Calculated properties

the aqueous cleavage of the Ge-Ge bond of GeH2(GeH3)-GeH3 (a cluster model of germanium) by HCl, 3 further explicit waters, etchant at 1 mol/L, its parts already together, direct path with no adduct by ωB97M-V/SMD//B3LYP-D4 (remark: this method missed its lab check; ωB97M-V's barriers for Ge and SiGe are far above those from measured etch rates) -> maximum Gibbs energy rise from the reactants or any minimum to a later transition state at 25 °C 141.7 kJ mol⁻¹, log10 of the Eyring rate constant per bond (s⁻¹) at 25 °C and 1 M preassociated etchant -12.0
gas-to-solid reaction forming one MoSi$_2$(s) from MoBr$_4$(g) and 4 SiH$_3$N(CH$_3$)$_2$(g), with 4 HN(CH$_3$)$_2$(g), 2 SiBr$_2$(g) and 4 H$_2$(g) as by-products by ωB97M(2) with measured sublimation enthalpies and rev-vdW-DF2's formation energy of the solid (remark: the same calculation in ωB97M-V missed its lab check) -> Δ$_r$H(298 K) -0.37 eV
the gas-phase ion-pair formation e⁻ + SnMe2(tBu) → SnMe2⁻ + tBu⁺ + e⁻ by ωB97M-V//ωB97X-D3(BJ) (remark: not checked against measurements) -> thermodynamic energy threshold E$_{thr}$ at 0 K 7.18 eV
amorphous Zn2SiO4, reaction Si-O + H2O → Si-OH + H-O of one molecule with one Si-O bond, at one 1.65 Å bond picked as typical, with the attacked Si bonded to 4 O, and the leaving O to 1 Si and 2 Zn at angles of 117° and 134° to the bond, at the transition state by r2SCAN+rVV10 (remark: a learned potential made the glass; other bonds change too; the highest of 2 saddles) -> Bader atomic charge Q of the attacked silicon centre 3.18 e, Bader charge q(O) of the leaving atom -1.38 e, Bader charge of the molecule-derived O -1.32 e, q$_{Bader}$(transferred H) 0.64 e
nickel incorporated at one Al lattice site 4.0 Å beneath the Al$_3$Ti(110) surface (Al-terminated), off-site relaxation of Ni by rev-vdW-DF2 (remark: this method missed its lab check on pure metals) -> formation energy of substitutional Ni with respect to elemental solid Al and ferromagnetic bulk Ni 0.93 eV
diamond cubic Si, complex of an interstitial N atom and a substitutional C dopant ($\mathrm{N_{i}}$–$\mathrm{C_{Si}}$), lowest-energy structure taken separately for each charge by HSE06 -> formation enthalpy change ΔH$_f$ of the defect (q = -1, E$_F$ = E$_{VBM}$) at -1.5% hydrostatic volumetric strain -147 meV, formation enthalpy change ΔH$_f$ of the defect (q = -1, E$_F$ = E$_{VBM}$) at +1.5% hydrostatic volumetric strain 138 meV, strain-induced shift in formation energy for the lowest-energy defect orientation, uniaxial stress along [110], -1% strain, q = -1, E$_F$ = E$_{VBM}$ -197 meV, strain-induced shift in formation energy for the lowest-energy defect orientation, uniaxial stress along [110], +1% strain, q = -1, E$_F$ = E$_{VBM}$ -53 meV
gaseous HfH2F, name: fluorodihydridohafnium by B2GP-PLYP-D3(BJ)//ωB97X-D3(BJ) (remark: not checked against measurements; a structure keeps a stray imaginary mode) -> vertical ionization potential 7.97 eV, AIE 7.44 eV, EA (vertical) 0.59 eV, adiabatic electron affinity E$_{ea}$ 0.62 eV
Cu segregated at the Σ9 (221)[1-10] symmetric tilt grain boundary in fcc Ir, 0.89 nm² per solute atom by r²SCAN (remark: only its sign was checked against measurements) -> Rice-Wang change in cleavage work per impurity atom (negative when embrittling), impurity at its minimum-energy site on either cleaved surface -0.60 eV, W$_{sep}$(segregated) − W$_{sep}$(clean), solute at the lowest-energy site on either fracture surface -0.11 J/m^2
pseudomorphic Zr on bare TiN(100), 1 monolayer by r2SCAN+rVV10 -> WF 4.06 eV, d$_{min}$(first layer–N_sub) 2.18 angstrom, Bader atomic charge averaged over the first layer 0.34 e, surface-layer spin moment per atom, magnitude, from Hirshfeld analysis 0.62 Bohr magnetons, d-band center of the topmost atomic layer (E$_F$ = 0) 1.49 eV
transition state in the aqueous oxidation of the Si-Si bond of Si(OH)3-SiH3 (a cluster model of silicon) by HOCl, 3 further explicit waters, etchant at 1 mol/L, one-step oxidation; at this point: 2 Si-O bonds form, Si-Si breaks, O-Cl breaks and 3 H transfers by ωB97M-V/SMD//B3LYP-D4 -> Si-Si Wiberg bond order (bond to the leaving group) 0.85, partial charge on the central Si from IAO population analysis 1.53 e, IAO charge on the leaving Si 0.28 e, WBI of the forming Si–O bond 0.32
the reaction MoN(CO)* → Mo(CO)* + N* on Mo(110) by RPBE//rev-vdW-DF2 (remark: this method puts whole depositions too far uphill) -> reaction energy E$_{rxn}$, non-interacting separate adsorbates 0.48 eV
a-In–Ga–Zn–O with cation ratio In:Ga:Zn = 2:1:2, Ga atom (bonded to 4 O; to 5 O without the defect; 2.12 Å from the defect) at an O vacancy (charge 0; the missing O was bonded to 1 In and 2 Ga; nearest metals Ga at 1.2 Å, In at 1.9 Å, Ga at 2.1 Å, Ga at 3.3 Å and Zn at 3.4 Å) by HSE06 on r2SCAN geometries (remark: such values missed their lab check; a learned potential made the glass; it may ionize in a larger cell; the sign means little, as η is near 1) -> ⁷¹Ga quadrupolar coupling constant C_Q 13.3 MHz
aqueous-phase Si–O bond scission in the SiO$_2$ model cluster Si(OSiH$_3$)$_2$(OH)-OSiH$_3$ by H2O with the assistance of F⁻, associative attack at 1 molar etchant, with 3 more water molecules included explicitly by r2SCAN-D4/SMD//B3LYP-D4 (remark: this method missed its lab check; the change with temperature is unreliable) -> log10 of the per-bond transition state theory rate in s⁻¹ at 80 °C in 1 M etchant 2.0
a-In–Ga–Zn–O with cation ratio In:Ga:Zn = 1:3:6, Zn atom (bonded to 4 O and 1 H; to 4 O without the defect; 1.77 Å from the defect) at interstitial H (charge -1; as H on metal; nearest metals Ga at 1.7 Å, Zn at 1.8 Å, Ga at 2.2 Å, Ga at 2.6 Å and In at 3.5 Å) by r²SCAN (remark: not checked against measurements; a learned potential made the glass; usually not the lowest form at this charge; without the cell's charged background, about 0.2 eV higher per unit of positive charge; with the core hole its sign may differ) -> initial-state Zn 1s binding energy relative to the average for zinc in the defect-free film 0.08 eV, Zn 1s binding energy shift without final-state effects, relative to the same atom in the absence of the defect -0.10 eV
adsorbate-free W(110), surface W atom (bonded to 10 W, and to Cl of the adsorbate; level with the adsorbate-free surface's top heavy atom; one of 3 alike) beside the adsorbed product of the step SiH2Cl2 → SiH2Cl* + Cl*, adsorbate coverage of 0.88 per nm² by r2SCAN on r2SCAN+rVV10 geometries (remark: the product may have lower forms) -> Bader effective charge of tungsten in the ground state 0.09 e, Bader charge of W with the core hole (hole charge included) -0.46 e
gaseous MoCpMe⁻, doublet, anion of: (cyclopentadienyl)(methyl)molybdenum by r2SCAN-D4//ωB97X-D3(BJ) -> electronic energy of the sextet relative to the doublet -0.01 eV, quartet–doublet electronic energy gap (E$_Q$ − E$_D$) 0.28 eV
atomic Cl adsorbed on fluorinated wurtzite ZnO(0001), with 5.6 bridging F per nm², 0.92 adsorbates per nm² by rev-vdW-DF2//r2SCAN+rVV10 (remark: not checked against measurements; a self-trapped state could be lower; the gap nearly closes, so it's sensitive to the cell and method; the slab has an unscreened polarization field; a bond of the surface opens) -> adsorption energy (negative if bound) -1.94 eV, adsorption energy per half Cl$_2$ molecule consumed, free Cl$_2$ as reference -0.53 eV
a free-standing (001) film of 6 cation layers cut from polar orthorhombic (Pca21) ZrO2, polar axis c, 1×2 cell, with 1 × (F⁻ added on the positive face and O replaced by F on the negative face) per 53 Å² cell by r2SCAN+rVV10 (remark: the same calculation in HSE06 missed its lab check; the k-mesh can miss a band edge) -> ionization energy from the bulk VBM at the positive polar surface 8.23 eV, ionisation potential from the bulk valence band maximum at the negatively polarised face 7.77 eV
C [Fd-3m], substitutional Ti dopant ($\mathrm{Ti_{C}}$), charge -1, spin 1/2, about D2d symmetry, nucleus: Ti with 12 C at 1.85 to 2.58 Å, part of the defect and with the most spin by r2SCAN on HSE06 geometries -> N↑ − N↓ in the atom's Voronoi cell 0.655 electrons
a-In–Ga–Zn–O with cation ratio In:Ga:Zn = 5:1:3, In atom (bonded to 6 O at 2.12 to 2.21 Å), no defects, quench #1 by LAK on r2SCAN geometries (remark: such values missed their lab check, which had only other elements; a learned potential made the glass) -> ¹¹⁵In nuclear quadrupole coupling constant (C_Q) -166 MHz
a-In–Ga–Zn–O with cation ratio In:Ga:Zn = 2:2:1, In atom (with a share of the trapped electrons; neighbours O at 2.21, 2.21 and 2.26 Å; nearest metal In at 3.15 Å; 3.88 Å from the defect) at interstitial H (charge -1; as a hydroxyl; nearest metals In at 2.6 Å, In at 2.6 Å, In at 2.8 Å, Zn at 3.1 Å and In at 3.2 Å) by r²SCAN (remark: not checked against measurements; a learned potential made the glass; metals trap two of the electrons, and in HSE06 such forms are almost never as stable as charge +1; includes a lasting rearrangement of the glass; without the cell's charged background, about 0.2 eV higher per unit of positive charge; with the core hole its sign may differ) -> initial-state In 1s binding energy relative to the average for indium in the defect-free film 0.44 eV, In 1s binding energy shift without final-state effects, relative to the same atom in the absence of the defect 0.04 eV
NSi$_2$H$_6$⁻ loss from SiH(NSi$_2$H$_6$)⁻ to form SiH in the gas phase by ωB97M-V//ωB97X-D3(BJ) (remark: not checked against measurements) -> dissociation energy D_0 2.42 eV
O vacancy near the amorphous SiO$_2$/amorphous InGaZnO$_4$ interface (model 2), at a depth of 5.5 Å in amorphous InGaZnO$_4$ from interface 2, with 3 Ga and 1 In nearest neighbors by HSE06 (remark: one site in one model; one charge is only metastable; the glass itself may hold the carrier; not converged with the cell's size; a lower structure may be missing; this method missed its lab check) -> Fermi level above the amorphous InGaZnO$_4$ VBM at which charge states +2 and 0 have equal formation energy 3.26 eV, (+2/0) charge transition level below the CBM of amorphous InGaZnO$_4$ -0.64 eV, Fermi level above the amorphous SiO$_2$ VBM at which charge states +2 and 0 have equal formation energy 4.01 eV, (+2/0) charge transition level below the CBM of amorphous SiO$_2$ 3.46 eV
(221)[1-10] symmetrical tilt grain boundary in SnO$_2$ with the rutile structure by PBEsol (remark: from thin grains and few k-points, so it can be tenths of an eV off; the two grains' band edges are offset, which narrows the gap) -> topmost occupied level with respect to the bulk VBM 0.19 eV, lowest unoccupied state relative to the bulk CB minimum -0.06 eV
Al$_{0.25}$Ga$_{0.75}$N(0001)–Al$_2$O$_3$ interface structure, added F atom (bonded to 2 Al at 1.69 to 2.01 Å with an angle of 142°; 1.4 Å into the amorphous Al2O3 from the interface at the N face (000-1) of Al0.25Ga0.75N) at an O vacancy with added 2 F (charge 0; 1.2 Å into the amorphous Al2O3 from the interface at the N face (000-1) of Al0.25Ga0.75N) in a stack by HSE06 ΔSCF (remark: atoms' shifts narrowly missed their lab check; one small model of the interface; the glass has partly ordered) -> E$_B$(F 1s) vs. Al$_{0.25}$Ga$_{0.75}$N VBM, calibrated on one measured line 684.39 eV
SiCl$_3$CH$_3$* dissociation into SiCl$_2$CH$_3$* and Cl* on the Si-terminated C49-TiSi$_2$(021) surface (a < c < b) by rev-vdW-DF2 (remark: not checked against measurements) -> reaction energy E$_{rxn}$, non-interacting separate adsorbates -1.07 eV
interstitial F in amorphous InGaZnO4 of low density (4.75 g/cm³), at a site where it rests at charge -1 as a fluoride ion, with F bonded to In at 2.14 Å, In at 2.22 Å, Ga at 2.34 Å, Fermi level at the conduction band minimum, against ½F2 by r²SCAN (remark: a learned potential made the glass; not checked against measurements; one site in one model) -> charged-state formation energy (q = -1) -3.69 eV
B$_4$C [Cm], substitutional Cl impurity at the C site ($\mathrm{Cl_{C}}$), 2a site, CN = 4 (B), d$_{avg}$ = 1.56 Å by DD-RSH-CAM -> minimum Cl–B interatomic distance in charge state 0 1.84 angstrom, Cl off-site displacement, q = 0 0.27 angstrom, minimum Cl–B interatomic distance in charge state -2 1.85 angstrom, Cl off-site displacement, q = -2 0.27 angstrom
wurtzite Al0.83Sc0.17N with compensating vacancies on 2.08% of the cation sites and compensating vacancies on 2.08% of the N sites, stress-free, one quasi-random Al39Sc8N47 cell by r2SCAN+rVV10 (remark: this method missed its lab check) -> electromechanical coupling coefficient k_t² 14.6 %
polar orthorhombic Hf$_{0.5}$Zr$_{0.5}$O$_2$ with Ge substituting for 6.25% of the cations, (001)-oriented film at -2% biaxial strain, single Hf$_{15}$Zr$_{15}$Ge$_2$O$_{64}$ special quasirandom structure by r2SCAN+rVV10 -> O effective coordination number 3.3, average bond length l$_{av}$ of O 2.100 angstrom
perovskite DyAlO3, stress-free, space group Pnma, pseudocubic axes a ≤ b ≤ c by PBEsol (remark: the same calculation in r2SCAN+rVV10 missed its lab check) -> frequency of the soft mode polarized along a 207 cm^-1, polar soft-mode frequency ω$_{SM}$ along b 211 cm^-1, soft-mode frequency along the c axis 211 cm^-1, soft-mode share of the a-axis lattice permittivity 0.63, soft-mode dielectric strength normalised to the sum over all polar phonons (E ∥ b) 0.33, ratio of the soft-mode dielectric strength to the ionic permittivity along c 0.33
a-In–Ga–Zn–O with cation ratio In:Ga:Zn = 1:1:2, Ga atom (bonded to 4 O; 3.47 Å from the defect) at an O vacancy (charge +2; the missing O was bonded to 1 In, 1 Ga and 2 Zn; nearest metals Zn at 2.4 Å, Zn at 2.4 Å, Ga at 2.6 Å, Zn at 3.3 Å and Ga at 3.4 Å) by r²SCAN (remark: not checked against measurements; a learned potential made the glass; includes a lasting rearrangement of the glass; without the cell's charged background, about 0.2 eV higher per unit of positive charge; with the core hole its sign may differ) -> initial-state Ga 1s binding energy relative to the average for gallium in the defect-free film -0.52 eV, Ga 1s binding energy shift without final-state effects, relative to the same atom in the absence of the defect -0.21 eV